HSE06 gives tin on the silicon site neighboring copper at an interstitial site in alpha-quartz SiO2 (charge +2, spin 1/2, about C1 symmetry, nucleus: Cu with 4 O at 1.87 to 2.22 Å, part of the defect and with the most spin) (remark: not checked against measurements) an e²Qq/h for ⁶³Cu of -79.0 MHz and a ηQ of 0.80.